{"compound": "nickel zinc oxide Ni₄ZnO₅", "space_group": "C2/m", "system": "(100)-oriented surface, 4.3 Å film", "method": "HISS", "remark": "not the ground state", "max. atomic spin moment ms [μB]": 1.559}
{"compound": "iron indium gallium boride Fe₆InGaB", "space_group": "P-6", "method": "DFT-HSE06", "calculated Eg [eV]": 0.0}
{"compound": "intermetallic Fe₂PtNi₄", "space_group": "Cm", "method": "PET-OMat-S (machine-learned potential)", "G_Hill [GPa]": 83.18, "Young's modulus E in the Hill approximation [GPa]": 210.0, "Poisson's ratio from the Hill-averaged bulk and shear moduli": 0.263, "longitudinal sound velocity vl (polycrystalline) [km s⁻¹]": 4.885, "transverse acoustic velocity vT in polycrystalline form [km s⁻¹]": 2.772, "θD from the mean sound velocity [K]": 402.3}
{"compound": "CoPTe", "space_group": "P2₁3", "method": "r²SCAN+rVV10", "hole effective mass (harmonic mean over directions) [mₑ]": 0.334}
{"compound": "intermetallic Ni₄Cu₃", "space_group": "I4/mmm", "method": "DFT-r2SCAN", "DOS within ~0.4 eV of EF [states/eV per atom]": 0.864, "spin polarization near the Fermi level [%]": -62.01, "max. atomic spin moment ms [μB]": 0.670}
{"compound": "FrNa2Bi", "space_group": "Pmmn", "system": "(100) surface, 8.2 Å film", "method": "DFT-HSE06", "remark": "doubtful: the gap is so narrow that the bands may be crossed or inverted", "calculated Eg [eV]": 0.1}
{"compound": "InGaSeS", "space_group": "Ima2", "method": "PET-OMat-S (machine-learned potential)", "maximum phonon frequency at Γ (simulation cell) [cm-1]": 333.1}
{"compound": "intermetallic Pd₂Ni₃", "space_group": "Pm", "method": "MS1", "DOS within ~0.4 eV of EF [states/eV per atom]": 0.590, "spin polarization near the Fermi level [%]": -44.88, "max. atomic spin moment ms [μB]": 1.124}